Computed values

According to a fit to the RPA's screening (on r2SCAN's bands), Ba5Bi2O2 (Ima2, No. 46) has a range-separation parameter of the model dielectric function of 1.12 Å⁻¹.

At the a fit to the RPA's screening (on r2SCAN's bands) level, Sn3WO6 (R3, No. 146) shows a range-separation parameter of the model dielectric function of 1.27 Å⁻¹.

At the a fit to the RPA's screening (on r2SCAN's bands) level, Ag3AsS4 (Pmn21, No. 31) shows a range-separation parameter of the model dielectric function of 1.25 Å⁻¹.

At the a fit to the RPA's screening (on r2SCAN's bands) level, tetragonal NaTaO3 shows a range-separation parameter of the model dielectric function of 1.35 Å⁻¹.

According to a fit to the RPA's screening (on r2SCAN's bands), La2SiN3 (C2/m, No. 12) has a range-separation parameter of the model dielectric function of 1.33 Å⁻¹.

At the a fit to the RPA's screening (on r2SCAN's bands) level, Pb3TiO5 (P21, No. 4) shows a range-separation parameter of the model dielectric function of 1.28 Å⁻¹.

At the a fit to the RPA's screening (on r2SCAN's bands) level, AgMgGaTe3 (C2221, No. 20) shows a range-separation parameter of the model dielectric function of 1.14 Å⁻¹.

At the a fit to the RPA's screening (on r2SCAN's bands) level, SrGeTeO6 (P312, No. 149) shows a range-separation parameter of the model dielectric function of 1.42 Å⁻¹.

According to a fit to the RPA's screening (on r2SCAN's bands), MgTe (F-43m, No. 216) has a range-separation parameter of the model dielectric function of 1.08 Å⁻¹.

According to a fit to the RPA's screening (on r2SCAN's bands), Ba2ThSe4 (Pbam, No. 55) has a range-separation parameter of the model dielectric function of 1.20 Å⁻¹.

At the a fit to the RPA's screening (on r2SCAN's bands) level, Tl2Te3 (C2/c) shows a range-separation parameter of the model dielectric function of 1.14 Å⁻¹.

At the a fit to the RPA's screening (on r2SCAN's bands) level, ordered Sn0.75Ge0.25O2 (P3221, No. 154) shows a range-separation parameter of the model dielectric function of 1.28 Å⁻¹.

At the a fit to the RPA's screening (on r2SCAN's bands) level, LuGaO3 (P63cm, No. 185) shows a range-separation parameter of the model dielectric function of 1.46 Å⁻¹.

According to a fit to the RPA's screening (on r2SCAN's bands), wurtzite-derived Mg2SbN3 has a range-separation parameter of the model dielectric function of 1.31 Å⁻¹.

According to a fit to the RPA's screening (on r2SCAN's bands), Y3AlO6 (Cmc21, No. 36) has a range-separation parameter of the model dielectric function of 1.42 Å⁻¹.

According to a fit to the RPA's screening (on r2SCAN's bands), ordered CaTe0.75Se0.25 (P-4m2, No. 115) has a range-separation parameter of the model dielectric function of 1.13 Å⁻¹.

According to a fit to the RPA's screening (on r2SCAN's bands), perovskite NdScO3 has a range-separation parameter of the model dielectric function of 1.42 Å⁻¹.

According to a fit to the RPA's screening (on r2SCAN's bands), ordered ZnTe0.8Se0.2 (Imm2, No. 44) has a range-separation parameter of the model dielectric function of 1.18 Å⁻¹.

According to a fit to the RPA's screening (on r2SCAN's bands), alpha-Al2O3 has a range-separation parameter of the model dielectric function of 1.52 Å⁻¹.

According to a fit to the RPA's screening (on r2SCAN's bands), NaLaNb4O12 (I4/mmm, No. 139) has a range-separation parameter of the model dielectric function of 1.32 Å⁻¹.

At the a fit to the RPA's screening (on r2SCAN's bands) level, CuCd2AlS4 (I-4) shows a range-separation parameter of the model dielectric function of 1.26 Å⁻¹.

According to a fit to the RPA's screening (on r2SCAN's bands), Zn4OSe3 (P-43m, No. 215) has a range-separation parameter of the model dielectric function of 1.25 Å⁻¹.

At the a fit to the RPA's screening (on r2SCAN's bands) level, (C5H6N5)2Cl2·H2O (P2/c) shows a range-separation parameter of the model dielectric function of 1.29 Å⁻¹.

According to a fit to the RPA's screening (on r2SCAN's bands), Na2Ga2GeS6 (Fdd2, No. 43) has a range-separation parameter of the model dielectric function of 1.18 Å⁻¹.